First-principles data

At the r2SCAN+U level, Zn2CrV3O8 in R-3, no. 148 (300 K) shows a force from third-order IFCs as % of that from second-order IFCs at classical thermal displacements of 16, a percent 4-phonon contribution to τ⁻¹ of heat-carrying phonons of 4 and a coherence contribution to lattice thermal conductivity in percent of 1. According to r2SCAN meta-GGA, Mo9Se11 in P6_3/m, no. 176 (300 K) has a force from third-order IFCs as % of that from second-order IFCs at classical thermal displacements of 17, a percent 4-phonon contribution to τ⁻¹ of heat-carrying phonons of 2 and a coherence contribution to lattice thermal conductivity in percent of 7. According to r2SCAN+U, BiCoTeO6 in P-31c, no. 163 (600 K) has a force from third-order IFCs as % of that from second-order IFCs at classical thermal displacements of 18, a percent 4-phonon contribution to τ⁻¹ of heat-carrying phonons of 12 and a coherence contribution to lattice thermal conductivity in percent of 12. At the r2SCAN+rVV10 level, ScSiSe3 in R-3, no. 148 (600 K) shows a force from third-order IFCs as % of that from second-order IFCs at classical thermal displacements of 24, a percent 4-phonon contribution to τ⁻¹ of heat-carrying phonons of 9 and a coherence contribution to lattice thermal conductivity in percent of 5. According to r2SCAN meta-GGA, L12 CrPt3 in Pm-3m (at 300 K) has a force from third-order IFCs as % of that from second-order IFCs at classical thermal displacements of 16, a percent 4-phonon contribution to τ⁻¹ of heat-carrying phonons of 6 and a coherence contribution to lattice thermal conductivity in percent of 2. At the r2SCAN meta-GGA level, Li4Al3Si3O12Cl in P-43n, no. 218 (600 K) shows a force from third-order IFCs as % of that from second-order IFCs at classical thermal displacements of 20, a percent 4-phonon contribution to τ⁻¹ of heat-carrying phonons of 16 and a coherence contribution to lattice thermal conductivity in percent of 22. According to r2SCAN meta-GGA, chopinite Mg3(PO4)2 in P21/c (at 300 K) has a force from third-order IFCs as % of that from second-order IFCs at classical thermal displacements of 13, a percent 4-phonon contribution to τ⁻¹ of heat-carrying phonons of 4 and a coherence contribution to lattice thermal conductivity in percent of 6. According to r2SCAN meta-GGA, SrGeO3 in C2/c, no. 15 (600 K) has a force from third-order IFCs as % of that from second-order IFCs at classical thermal displacements of 23, a percent 4-phonon contribution to τ⁻¹ of heat-carrying phonons of 21 and a coherence contribution to lattice thermal conductivity in percent of 43.